formula & system & method & remark & energy difference between the substitutional Ru–vacancy pair on Cu sites and the most stable state of Ru there [eV] \\
\hline
Ru diffusion along the coincidence interface of Cu(111) with Ti(0001) & matched at 4:3 surface cells, rotated by 30°, Ti strained by -0.6% and -0.6% & RPBE & the same calculation in r2SCAN missed its lab check; an idealized interface; metastable, as the host can rebuild around the defect & 0.54 \\